SnSiO4 (C2) by PW91 => conduction-band effective mass 0.63 m₀
CsRbTeSe4 (Cm) by DFT-PBE => conduction-band effective mass 0.43 m₀
InGaS2 (P-3m1) by r2SCAN+D3(BJ) => conduction-band effective mass 0.20 m₀
MgZnSi2O6 (R3) by DFT (LDA) => conduction-band effective mass 0.36 m₀